Simulation summary

According to r2SCAN, the recoil ejection of SiO3 from the surface of (10-10) surface of β-phase Si3N4, originally clean, then O-substituted (2 N replaced by 3 O, 6.0 per nm²) (outward kick normal to the surface on all of SiO3 including shared ligands, 1 Si-O and 3 O-Si bonds to the surface, Si 2.42 Å below the highest atom, A = 1.32 nm², T = 0 K) has an average QTAIM charge of the Si atoms directly bonded to it before the impulse of 3.17 e. At the r2SCAN level, the recoil ejection of Cl from the surface of bare p(2×2) buckled-dimer (100) surface of silicon modified by adding 10.2 chlorine atoms per square nanometer (Cl recoil perpendicular to and away from the surface, outermost site, 1 Cl–Si surface bond, cell area 1.18 nm², 0 K) (remark: Bader's method divides the host's own bonds unreliably) shows an average QTAIM charge of the Si atoms directly bonded to it before the impulse of 2.09 e.